r2SCAN on r2SCAN+rVV10 geometries run on OH-terminated anatase TiO₂(001) (4.7 terminal OH nm⁻²), adsorbed product of the step O-H* + O-Ti(NEtMe)3* → (O)2Ti(NEtMe)2* + HNEtMe (earlier: Ti(NEtMe)4 binds at O-H and loses NEtMe as HNEtMe), adsorbed at a surface density of 0.78 × 10¹⁴ per cm² (remark: the real surface's full reconstruction is left out; the product may have lower forms) finished: shift of the vacuum level by the adsorbate (relative to the adsorbate-free surface) = -0.79 eV